Computed values

NaLi2PuBi2 in P-3m1, #164
functional: r2SCAN+rVV10
mean Bader basin volume (Na): 9.7 Å³
mean Bader basin volume (Li): 4.0 Å³
mean Bader basin volume (Pu): 25.8 Å³
mean Bader basin volume (Bi): 52.4 Å³

AcCdSi in Imma
functional: r2SCAN
mean Bader basin volume (Ac): 27.7 Å³
mean Bader basin volume (Cd): 27.9 Å³
mean Bader basin volume (Si): 24.3 Å³

CdRuCl6 in C2/m, #12
functional: r2SCAN+rVV10
mean Bader basin volume (Cd): 16.8 Å³
mean Bader basin volume (Ru): 12.4 Å³
mean Bader basin volume (Cl): 29.8 Å³

MgNiAl5 in P4/mmm
functional: r2SCAN
mean Bader basin volume (Mg): 5.7 Å³
mean Bader basin volume (Ni): 29.2 Å³
mean Bader basin volume (Al): 15.6 Å³